[r2SCAN meta-GGA] interstitial hydrogen in amorphous InGaZnO₄ quenched at 3 K/ps, OH species in charge state +1, O–Zn bond length 1.93 Å, O–In bond length 2.11 Å, nonbonded H···O 1.69 Å to the next O (remark: a learned potential made the glass; this method's wavenumbers just missed their lab check): harmonic O-H stretch wavenumber = 3196 cm-1, O-H bond length = 0.990 Å, Bader charge of H = 0.63 e
[r2SCAN meta-GGA] hydrogen interstitial defect in amorphous In-Ga-Zn oxide of metal composition In:Ga:Zn = 1:4:1, charge +1, hydroxyl O bonded to Ga at 1.94 and 1.95 Å, next O at 1.97 Å from H (remark: a learned potential made the glass; this method's wavenumbers just missed their lab check): harmonic O-H stretch wavenumber = 3667 cm-1, O-H bond length = 0.969 Å, Bader charge of H = 0.62 e
[r2SCAN meta-GGA] interstitial H in amorphous In-Ga-O with an In/Ga atomic ratio of 1/2, charge +1, hydroxyl O bonded to Ga at 1.90 and 1.95 Å, next O at 1.64 Å from H (remark: a learned potential made the glass; this method's wavenumbers just missed their lab check): harmonic O-H stretch wavenumber = 2981 cm-1, O-H bond length = 1.002 Å, Bader charge of H = 0.63 e
[r2SCAN meta-GGA] interstitial H in amorphous In-Ga-Sn-Zn oxide (In:Ga:Sn:Zn = 2:1:1:2), OH species in charge state -1, O–Zn bond length 1.99 Å, O–In bond length 2.09 Å, nonbonded H···O 1.68 Å to the next O (remark: a learned potential made the glass; this method's wavenumbers just missed their lab check): harmonic O-H stretch wavenumber = 3112 cm-1, O-H bond length = 0.993 Å, Bader charge of H = 0.61 e
[r2SCAN meta-GGA] hydrogen interstitial defect in amorphous In-Ga-Zn oxide of metal composition In:Ga:Zn = 1:1:4, charge +1, hydroxyl O bonded to Zn at 1.95 and 1.96 Å, next O at 2.54 Å from H (remark: a learned potential made the glass; this method's wavenumbers just missed their lab check): harmonic O-H stretch wavenumber = 3702 cm-1, O-H bond length = 0.968 Å, Bader charge of H = 0.58 e
[r2SCAN meta-GGA] hydrogen interstitial defect in amorphous In-Ga-Zn oxide of metal composition In:Ga:Zn = 3:1:1, charge +1, hydroxyl O bonded to Ga at 2.05 Å and In at 2.22 and 2.46 Å, next O at 1.58 Å from H (remark: a learned potential made the glass; this method's wavenumbers just missed their lab check): harmonic O-H stretch wavenumber = 2760 cm-1, O-H bond length = 1.015 Å, Bader charge of H = 0.63 e
[r2SCAN meta-GGA] interstitial H in amorphous In2O3, charge -1, as a hydroxyl whose O is bonded to In at 2.22 Å, In at 2.24 Å, In at 2.46 Å, with the next O 1.67 Å from H (remark: a learned potential made the glass; this method's wavenumbers just missed their lab check): harmonic O-H stretch wavenumber = 2968 cm-1, O-H bond length = 1.004 Å, Bader charge of H = 0.61 e
[r2SCAN meta-GGA] interstitial H in amorphous In-Zn-O with an In/Zn atomic ratio of 2/1, charge +1, hydroxyl O bonded to Zn at 2.14 Å and In at 2.17 and 2.27 Å, next O at 1.97 Å from H (remark: a learned potential made the glass; this method's wavenumbers just missed their lab check): harmonic O-H stretch wavenumber = 3508 cm-1, O-H bond length = 0.977 Å, Bader charge of H = 0.60 e
[r2SCAN meta-GGA] interstitial H in amorphous In-Zn oxide (In:Zn = 1:3), charge -1, as a hydroxyl whose O is bonded to Zn at 1.99 Å, In at 2.22 Å, Zn at 2.42 Å, with the next O 1.75 Å from H (remark: a learned potential made the glass; this method's wavenumbers just missed their lab check): harmonic O-H stretch wavenumber = 3433 cm-1, O-H bond length = 0.978 Å, Bader charge of H = 0.59 e
[r2SCAN meta-GGA] a-Ga₂O₃:H_i, charge -1, hydroxyl O bonded to Ga at 1.84 and 1.94 Å, next O at 1.43 Å from H (remark: a learned potential made the glass; this method's wavenumbers just missed their lab check): harmonic O-H stretch wavenumber = 2264 cm-1, O-H bond length = 1.044 Å, Bader charge of H = 0.65 e
[r2SCAN meta-GGA] interstitial H in amorphous Ga-Zn-O with an Ga/Zn atomic ratio of 5/1, charge -1, hydroxyl O bonded to Ga at 1.90 and 1.97 Å, next O at 2.15 Å from H (remark: a learned potential made the glass; this method's wavenumbers just missed their lab check): harmonic O-H stretch wavenumber = 3685 cm-1, O-H bond length = 0.968 Å, Bader charge of H = 0.60 e
[r2SCAN meta-GGA] hydrogen interstitial defect in amorphous In-Ga-Zn oxide of metal composition In:Ga:Zn = 1:2:1, OH species in charge state +1, O–Ga bond length 1.87 Å, O–Zn bond length 2.02 Å, nonbonded H···O 2.05 Å to the next O (remark: a learned potential made the glass; this method's wavenumbers just missed their lab check): harmonic O-H stretch wavenumber = 3622 cm-1, O-H bond length = 0.970 Å, Bader charge of H = 0.59 e
[r2SCAN meta-GGA] interstitial H in amorphous Ga-Zn-O with an Ga/Zn atomic ratio of 1/5, +1 charge state, OH with O bonded to Zn×3 (1.98/2.02/2.03 Å), d(H···O) = 1.66 Å to the next O (remark: a learned potential made the glass; this method's wavenumbers just missed their lab check): harmonic O-H stretch wavenumber = 2869 cm-1, O-H bond length = 1.008 Å, Bader charge of H = 0.62 e
[r2SCAN meta-GGA] interstitial H in amorphous Sn-Zn-O with an Sn/Zn atomic ratio of 1/2, q = +1, O–H group with O–Zn = 2.05, 2.06 Å, O–Sn = 2.60 Å, H···O = 2.14 Å to the next O (remark: a learned potential made the glass; this method's wavenumbers just missed their lab check): harmonic O-H stretch wavenumber = 3563 cm-1, O-H bond length = 0.977 Å, Bader charge of H = 0.60 e
[r2SCAN meta-GGA] hydrogen interstitial defect in amorphous In-Ga-Zn oxide of metal composition In:Ga:Zn = 3:2:1, hydroxyl O bridging two In at 2.10 and 2.41 Å and one Zn at 2.17 Å, 1.93 Å between H and the next-closest O, defect in the -1 state (remark: a learned potential made the glass; this method's wavenumbers just missed their lab check): harmonic O-H stretch wavenumber = 3491 cm-1, O-H bond length = 0.979 Å, Bader charge of H = 0.60 e
[r2SCAN meta-GGA] interstitial H in amorphous Ga-Zn oxide (Ga:Zn = 2:1), charge -1, as a hydroxyl whose O is bonded to Ga at 2.00 Å, Ga at 2.14 Å, Zn at 2.14 Å, with the next O 2.01 Å from H (remark: a learned potential made the glass; this method's wavenumbers just missed their lab check): harmonic O-H stretch wavenumber = 3527 cm-1, O-H bond length = 0.976 Å, Bader charge of H = 0.60 e
[r2SCAN meta-GGA] interstitial H in amorphous In-Zn-O with an In/Zn atomic ratio of 1/2, -1 charge state, OH with O bonded to Zn×3 (1.97/2.02/2.14 Å), d(H···O) = 2.38 Å to the next O (remark: a learned potential made the glass; this method's wavenumbers just missed their lab check): harmonic O-H stretch wavenumber = 3670 cm-1, O-H bond length = 0.969 Å, Bader charge of H = 0.58 e
[r2SCAN meta-GGA] hydrogen interstitial defect in amorphous In-Ga-Zn oxide of metal composition In:Ga:Zn = 3:1:2, +1 charge state, OH with O bonded to Zn×3 (2.01/2.04/2.08 Å), d(H···O) = 1.53 Å to the next O (remark: a learned potential made the glass; this method's wavenumbers just missed their lab check): harmonic O-H stretch wavenumber = 2831 cm-1, O-H bond length = 1.007 Å, Bader charge of H = 0.61 e
[r2SCAN meta-GGA] interstitial H in amorphous In-Ga-O with an In/Ga atomic ratio of 3/1, hydroxyl O bridging two Ga at 2.08 and 2.16 Å and one In at 2.14 Å, 1.87 Å between H and the next-closest O, defect in the +1 state (remark: a learned potential made the glass; this method's wavenumbers just missed their lab check): harmonic O-H stretch wavenumber = 3218 cm-1, O-H bond length = 0.992 Å, Bader charge of H = 0.62 e
[r2SCAN meta-GGA] interstitial H in amorphous Ga-Zn-O with an Ga/Zn atomic ratio of 1/1, OH species in charge state -1, O–Ga bond length 1.95 Å, O–Zn bond length 2.05 Å, nonbonded H···O 2.51 Å to the next O (remark: a learned potential made the glass; this method's wavenumbers just missed their lab check): harmonic O-H stretch wavenumber = 3682 cm-1, O-H bond length = 0.970 Å, Bader charge of H = 0.59 e
[r2SCAN meta-GGA] hydrogen interstitial defect in amorphous In-Ga-Zn oxide of metal composition In:Ga:Zn = 4:1:1, charge -1, hydroxyl O bonded to In at 2.04 and 2.10 Å, next O at 1.43 Å from H (remark: a learned potential made the glass; this method's wavenumbers just missed their lab check): harmonic O-H stretch wavenumber = 2516 cm-1, O-H bond length = 1.025 Å, Bader charge of H = 0.63 e
[r2SCAN meta-GGA] interstitial H in amorphous In-Ga-Zn oxide (In:Ga:Zn = 1:3:6), charge -1, as a hydroxyl whose O is bonded to Zn at 1.96 Å, Zn at 1.96 Å, with the next O 1.85 Å from H (remark: a learned potential made the glass; this method's wavenumbers just missed their lab check): harmonic O-H stretch wavenumber = 3525 cm-1, O-H bond length = 0.974 Å, Bader charge of H = 0.57 e
[r2SCAN meta-GGA] hydrogen interstitial defect in amorphous In-Ga-Zn oxide of metal composition In:Ga:Zn = 2:3:1, q = +1, O–H configuration, O bonds to Ga/In/Zn of 1.89/2.10/2.27 Å, second-shortest H–O distance 1.67 Å (remark: a learned potential made the glass; this method's wavenumbers just missed their lab check): harmonic O-H stretch wavenumber = 3178 cm-1, O-H bond length = 0.990 Å, Bader charge of H = 0.64 e
[r2SCAN meta-GGA] interstitial H in amorphous In-Ga-O with an In/Ga atomic ratio of 2/1, q = +1, O–H group with O–Ga = 1.96, 2.28 Å, O–In = 2.28 Å, H···O = 1.84 Å to the next O (remark: a learned potential made the glass; this method's wavenumbers just missed their lab check): harmonic O-H stretch wavenumber = 3259 cm-1, O-H bond length = 0.990 Å, Bader charge of H = 0.61 e